Calculated properties

At the r2SCAN+rVV10 level, an unsupported 8-cation-layer HfO2 (110) slab cleaved from the monoclinic P21/c phase (with 2 H2O taken up on each face per 38 Å² cell) (remark: the same calculation in HSE06 missed its lab check; sensitive to the arrangement of H; the k-mesh can miss a band edge) shows an ionization energy from the bulk VBM averaged over both surfaces of 5.74 eV.

According to r2SCAN+rVV10, a free-standing Hf0.5Zr0.5O2 slab (parent phase: polar orthorhombic Pca21, orientation: (100), cation layers: 8) (polar axis c, Hf and Zr in alternate planes, with 2 × (O replaced by 2 F) on each face per 26 Å² cell) (remark: not checked against measurements; the k-mesh can miss a band edge) has an ionization potential (IP) on the positive-polarization side of 9.36 eV, an IP (P⁻ surface) of 9.56 eV, an E_vac − E_CBM at the positive polar face of 4.92 eV, an electron affinity (EA) on the face with negative polarisation charge of 5.12 eV and a computed E_g (counting any surface states) of 4.44 eV.